DFT results

Q: What does PBE0 give for Ga2Al2Te3S3 in Cm (remark: doubtful: it includes the strain energy of another functional's geometry)?
A: The ΔH_mix relative to GaAlS3 (Cmc21) and GaAlTe3 (Cmc21) is 51.50 meV per atom.